Calculated properties

Within PET-OMat-S+D3(BJ) (machine-learned potential), Zn5Se2Te3 [I-4m2] is found to have a lowest optical-branch frequency at the BZ center (negative for an imaginary mode) of 40.93 cm⁻¹.
Within SevenNet-l3i5+D3(BJ) (machine-learned potential), trigonal TiSn2S3Se3 [P3m1, #156] (under uniaxial strain of -2.4% in the [1-100] direction, other dimensions fixed) is found to have an E(ε) − E(0) of 4.677 meV per atom and a uniaxial tensile stress (negative in compression) of -2.832 GPa.
Within PET-OMat-S (machine-learned potential), monoclinic Ag3Cu2NiSn2 [Pm, #6] (+3% (001) biaxial strain) is found to have an E(ε) − E(0) of 8.944 meV per atom and a mean in-plane stress (negative in compression) of 2.889 GPa.
Within GFN1-xTB (tight binding), tetragonal CoNi4Si10 [I4/m, #87] (remark: doubtful: it relaxed to a cell whose proportions differ from the given one's by over 8%) is found to have a volume per atom of 14.8 Å3/atom.